Simulation summary

free-standing (-101) slab of monoclinic (P21/c) ZrO2 with 8 cation layers, NH3 uptake: 3 per 35 Å² per face by r2SCAN+rVV10 (remark: not checked against measurements) -> mean interplanar spacing of cation planes 1 and 2 over both film surfaces, indexed from each surface inwards 1.932 Å, mean interplanar spacing of cation planes 2 and 3 over both film surfaces, indexed from each surface inwards 2.012 Å, mean interplanar spacing of cation planes 3 and 4 over both film surfaces, indexed from each surface inwards 1.995 Å, mean interplanar spacing of cation planes 4 and 5 over both film surfaces, indexed from each surface inwards 1.986 Å